First-principles data

[r2SCAN on HSE06 geometries] monoclinic zirconia (P21/c), oxygen divacancy, charge -1, spin 1/2, on the O site with 4 Zr at a mean 2.21 Å and the O site with 4 Zr at a mean 2.21 Å, about Ci symmetry, nucleus: Zr with 7 O at 2.03 to 2.29 Å, 3.93 Å from the atom with the most spin, mean of 2 alike: atomic spin population (Voronoi partitioning) = 0.002 electrons
[r2SCAN on HSE06 geometries] monoclinic HfO2 (P21/c), interstitial Ti, charge +3, spin 1/2, about C1 symmetry, nucleus: Hf with 7 O at 2.02 to 2.28 Å, 3.44 Å from the atom with the most spin: atomic spin population (Voronoi partitioning) = 0.003 electrons
[PBEsol on HSE06 geometries] 4H-SiC (P63mc), F on C's site next to interstitial F, 4H polytype, charge +1, spin 1/2, on the quasi-cubic site of C, about C1 symmetry, nucleus: F with 2 Si at 1.76 to 1.80 Å, part of the defect, 2.95 Å from the atom with the most spin (remark: probably depends on the cell's size): atomic spin population (Voronoi partitioning) = 0.030 electrons
[PBEsol on HSE06 geometries] ordered Hf0.5Zr0.5O2 (Pc), substitutional Ti on the Hf site, polar orthorhombic phase, Hf and Zr in alternate (001) planes, charge +1, spin 1/2, about C1 symmetry, nucleus: Hf with 7 O at 2.09 to 2.24 Å, 2.13 Å from the atom with the most spin (remark: a lower, rearranged state exists): atomic spin population (Voronoi partitioning) = -0.006 electrons
[r2SCAN on HSE06 geometries] beta-Si3N4 (P63/m), B on Si's site next to C on N's site, charge -1, spin 1/2, on the N site with 3 Si at a mean 1.73 Å, about Cs symmetry, nucleus: C with 1 B at 1.64 Å and 2 Si at 1.82 Å, part of the defect and with the most spin: atomic spin population (Voronoi partitioning) = 0.738 electrons
[HSE06] α-quartz SiO2 (P3221), vacancy of Si next to interstitial Li, charge -2, spin 1/2, about C1 symmetry, nucleus: Si with 4 O at 1.61 to 1.62 Å, 4.21 Å from the atom with the most spin (remark: HSE06, which gave the structure, may spread the hole too far): atomic spin population (Voronoi partitioning) = 0.001 electrons, p-orbital spin population in the atom's PAW sphere = 0.001 electrons
[DD-PBE0 on HSE06 geometries] diamond cubic silicon (Fd-3m), substitutional Zn dopant neighboring a substitutional Zn dopant, charge 0, spin 1, about D3d symmetry, nucleus: Si with 4 Si at 2.35 to 2.36 Å, 5.87 Å from the atom with the most spin, mean of 12 alike (remark: the ground state is unsure; probably depends on the cell's size): atomic spin population (Voronoi partitioning) = 0.007 electrons
[HSE06] zircon-type hafnium silicate, Si vacancy, charge -2, spin 1, about C2 symmetry, nucleus: Hf with 8 O at 2.05 to 2.27 Å, 2.05 Å from the atom with the most spin, mean of 2 alike (remark: this charge is never the stable one): atomic spin population (Voronoi partitioning) = -0.004 electrons, p-orbital spin population in the atom's PAW sphere = 0.001 electrons, N_d↑ − N_d↓ in the atom's PAW sphere = -0.004 electrons
[PBEsol on HSE06 geometries] Si2N2O (disilicon dinitride oxide) (Cmc21), substitutional F on the O site neighboring the N vacancy, charge -1, spin 1/2, about C1 symmetry, nucleus: Si with 1 F at 1.68 Å, 2 N at 1.82 Å and 1 Si at 2.51 Å, with the most spin: atomic spin population (Voronoi partitioning) = 0.279 electrons
[r2SCAN on HSE06 geometries] bixbyite indium oxide, substitutional Cu on the In site, charge -1, spin 1/2, on the In site with 6 O at a mean 2.19 Å, about C2 symmetry, nucleus: O with 3 In at 2.07 to 2.14 Å, 2.43 Å from the atom with the most spin, mean of 2 alike: atomic spin population (Voronoi partitioning) = -0.002 electrons
[HSE06] beta-gallium oxide (C2/m), N at an interstitial site, charge +1, spin 1, about Cs symmetry, nucleus: Ga with 5 O at 1.91 to 2.09 Å and 1 N at 2.04 Å, 2.04 Å from the atom with the most spin, mean of 2 alike: atomic spin population (Voronoi partitioning) = 0.037 electrons, local s-channel spin population (PAW-sphere projection) = 0.009 electrons, p-orbital spin population in the atom's PAW sphere = 0.018 electrons, N_d↑ − N_d↓ in the atom's PAW sphere = 0.017 electrons
[DD-PBE0 on HSE06 geometries] wurtzite gallium nitride, substitutional Sn on the Ga site neighboring the Ga vacancy, charge -1, spin 1/2, about C1 symmetry, nucleus: Sn with 4 N at 1.96 to 2.11 Å, part of the defect, 4.63 Å from the atom with the most spin: atomic spin population (Voronoi partitioning) = 0.000 electrons